* Hf1 N2 Y1 in I41/amd: r²SCAN formation energy from the elements -1.91 eV atom⁻¹